First-principles data

We ran r²SCAN+rVV10 on the C2 La3 N2 (10-1) surface (No. 12) and found that its electron work function is 2.41 eV.
When the Ca3 H2 La8 N9 (401) surface (No. 12) is calculated with r²SCAN+rVV10, the electron work function is 2.29 eV.
We ran DFT-r2SCAN on the face-centered cubic actinium (211) surface and found that its electron work function is 2.86 eV.
When the (100) surface plane of radium nickel silicide RaNiSi (No. 62) (NM calculation) is calculated with DFT-r2SCAN, the electron work function is 3.31 eV.